rev-vdW-DF2 predicts that Ru(0001)-adsorbed Si(CH3)3(OC(CH3)(CHC(CH3)(O))) has a nearest-neighbour C_ads–Ru_surf distance of 2.13 Å, a nearest-neighbour O_ads–Ru_surf distance of 2.15 Å, a maximum C-C bond length within the adsorbate of 1.51 Å, a longest C-O bond length in the adsorbate of 1.44 Å, an intra-adsorbate O–Si bond length of 1.72 Å and a longest Si-C bond length in the adsorbate of 1.87 Å.